{"compound": "Ge3Bi2S6", "space_group": "Cm", "system": "Cl substituting for S (site 3 of 6), 1 in 18", "method": "DFT (LDA)", "remark": "doubtful: it includes the strain energy of another functional's geometry", "ΔE_sub [eV]": -0.08}
{"compound": "TiSnTe4", "space_group": "I-4", "system": "Al substituting for Sn, 1 in 5", "method": "BEEF-vdW", "remark": "doubtful: it includes the strain energy of another functional's geometry", "ΔE_sub [eV]": -0.16}
{"compound": "BiSnIn3", "space_group": "C2/m, monoclinic", "system": "Cd dopant on an In site (Cd_In) (next to 3 Bi, 6 In and 3 Sn), 1 out of 18", "method": "DFT-PBEsol", "remark": "doubtful: the cells may differ in a second way, such as a distortion that only some of them made, so their differences needn't come from the stated change", "ΔE_sub [eV]": 0.17}
{"compound": "chalcopyrite copper aluminium diselenide", "system": "Ti dopant on a Cu site (Ti_Cu), 1 out of 10", "method": "vdW-DF2", "remark": "doubtful: it includes the strain energy of another functional's geometry", "ΔE_sub [eV]": 0.84}
{"compound": "In3Ni2", "space_group": "No. 164", "system": "erbium at the indium position (11-fold site), 1 in every 18 substituted", "method": "DFT-PBEsol", "ΔE_sub [eV]": -0.17}
{"compound": "zinc-blende cadmium telluride", "system": "W dopant on a Cd site (W_Cd), 1 out of 16", "method": "DFT-PBEsol", "remark": "doubtful", "ΔE_sub [eV]": 4.64}
{"compound": "Ca2Pt3CuAl4", "space_group": "C222", "system": "Ni substituting for Al (site 1 of 3), 1 in 12", "method": "DFT-HSE06", "ΔE_sub [eV]": 1.62}
{"compound": "grossite CA2", "system": "C dopant on an O site (C_O) (site 1 of 4), 1 out of 28", "method": "DFT-PBEsol", "ΔE_sub [eV]": 9.00}
{"compound": "CsCl-type ruthenium monosilicide", "space_group": "Pm-3m, cubic", "system": "Li dopant on a Si site (Li_Si), 1 out of 16", "method": "DFT-r2SCAN", "remark": "doubtful", "ΔE_sub [eV]": -0.63}
{"compound": "Ag13In3", "space_group": "Amm2", "system": "Si substituting for In (next to 11 Ag and 1 In), 1 in 6", "method": "DFT-PBEsol", "ΔE_sub [eV]": 0.80}
{"compound": "P2WO8", "space_group": "C2/m", "system": "As substituting for P (site 2 of 2), 1 in 8", "method": "r²SCAN+rVV10", "remark": "doubtful", "ΔE_sub [eV]": 4.16}
{"compound": "Sn4AgIr3Ba2", "space_group": "C222, orthorhombic", "system": "Bi dopant on a Sn site (Bi_Sn) (site 1 of 3), 1 out of 12", "method": "optB86b-vdW", "remark": "doubtful: it includes the strain energy of another functional's geometry", "ΔE_sub [eV]": 0.57}